{"formula": "α-Al2O3", "sg": "R-3c", "case": "Hf on Al's site next to interstitial H", "xc": "HSE06 hybrid DFT", "remark": "shallow levels aren't counted", "highest stable charge [e]": 2, "lowest stable charge [e]": -2}
{"formula": "Mg3AgCl8", "sg": "C2/m", "xc": "r2SCAN+rVV10", "nearest neighbours (Mg–Cl) [Å]": 2.45, "nearest neighbours (Ag–Cl) [Å]": 2.49}
{"formula": "La4Si2O7Se3", "sg": "I41/amd", "case": "Al atom occupying a Si lattice site, in the growth that favours it most", "xc": "r2SCAN with HSE06 band edges", "remark": "further charges may be stable", "formation energy with Fermi level in mid gap [eV]": -0.18}
{"formula": "In3TlS5(0 1 0) surface", "sg": "C2/m", "case": "In3TlS5 termination above In3TlS5", "xc": "r2SCAN meta-GGA", "outer atoms move out from slab middle (Tl) [Å]": 0.36}
{"formula": "Nb2Zr2C3(1 0 0) surface", "sg": "C2/m", "case": "half a plane of C termination above Zr", "xc": "r2SCAN meta-GGA", "work function [eV]": 4.88}
{"formula": "Ti3IrPtIn3", "sg": "P-6", "case": "(10-10) surface, ending in half a plane of TiIn over In and Pt", "xc": "r2SCAN meta-GGA", "work function [eV]": 4.16}
{"formula": "WHoB4(1 0 0) surface", "sg": "Pbam", "case": "B (out of HoWB) termination above B, HoW (out of HoWB) and B, from the bulk band edges", "xc": "HSE06 hybrid DFT", "remark": "4f levels left out", "ionization potential [eV]": 4.58}
{"formula": "WMo3S8", "sg": "P-6m2", "case": "(0001) surface, ending in S over Mo, S, S, Mo, S, S and Mo, from the bulk band edges", "xc": "r2SCAN+rVV10", "electron affinity [eV]": 4.43}